{"formula": "In2Ni3(10-10)", "sg": "P63/mmc", "case": "9.0 Å film", "xc": "r²SCAN", "theoretical band gap [eV]": 0.00}
{"formula": "Sc7Y3(010)", "sg": "C2/m", "case": "7.0 Å film", "xc": "HSE06", "theoretical band gap [eV]": 0.00}
{"formula": "Mo3Si8Ta3", "sg": "Amm2", "xc": "rMS-RPBEl", "theoretical band gap [eV]": 0.00}
{"formula": "Fe", "case": "thin (0001)-oriented layer, about 8 Å thick", "xc": "HSE06", "theoretical band gap [eV]": 0.00}